DFT results

RPBE gives Zn segregated at the Σ7 (21-30)[0001] symmetric tilt grain boundary in hcp Ru (one segregated atom for every 0.61 nm² of boundary) (remark: only its sign in r2SCAN was checked against measurements; the host has moments that may be an artifact) a Rice-Wang change in work of separation per solute atom, solute left in its as-cleaved position (negative if embrittling) of -0.51 eV.